When W on In's site next to a vacancy of In in bixbyite In2O3 (Ia-3) (charge +1, spin 1/2, on the In site with 6 O at a mean 2.18 Å and the In site with 6 O at a mean 2.19 Å, about C1 symmetry, nucleus: In with 6 O at 2.15 to 2.20 Å, 4.51 Å from the atom with the most spin) is calculated with HSE06 (remark: this charge is never the stable one; the isotropic part lacks core polarization), the A(¹¹⁵In) principal value (smallest in magnitude) is -18.8 MHz, the intermediate-magnitude principal value of the ¹¹⁵In hyperfine tensor is -21.9 MHz and the largest-magnitude principal value of the ¹¹⁵In hyperfine tensor is -22.1 MHz.